Computed values

- adsorbate-free W (110) facet, Cl atom (in Cl4W; bonded to W, and to 2 W of the surface) of reacted WCl6 (split into Cl4W (on W) and 2 × Cl (on W)), 0.88 nm⁻² coverage: RPBE ΔSCF on r²SCAN+rVV10 geometries (remark: not checked against measurements; other products may be lower) Cl 2p3/2 binding energy shift relative to Cl bonded to W in gas-phase WCl6 (work function of the adsorbate-free surface added) -1.44 eV
- surface-hydroxylated m-HfO2(-111) (2.3 OH_t and 2.3 OH_br per nm²), Cl atom (bonded to In, and to Hf of the surface; one of 2 alike) of intact adsorbed InCl3, 0.76 nm⁻² coverage: PBEsol ΔSCF on r²SCAN+rVV10 geometries (remark: not checked against measurements) Cl 2p3/2 core-level shift (CLS) from the line of Cl bound to In in gas-phase InCl3 -2.20 eV
- TiN(111), with a full layer of NH in the places of the next N, Cl atom (bonded to Zr; accepting an H bond from N; one of 4 alike) of intact adsorbed ZrCl4, coverage 1.08 per nm²: r²SCAN ΔSCF on r²SCAN+rVV10 geometries (remark: not checked against measurements; an idealized termination) Cl 2p3/2 binding energy shift relative to Cl bonded to Zr in gas-phase ZrCl4 (work function of the adsorbate-free surface added) -5.63 eV, Cl 2p3/2 BE shift, initial-state part (adsorbate-free surface WF added, reference: Cl bonded to Zr in gas-phase ZrCl4) -3.87 eV, electronic relaxation part of the work-function-corrected chlorine 2p3/2 XPS shift vs. Cl attached to Zr in ZrCl4 vapour (Φ of the adsorbate-free surface added) -1.76 eV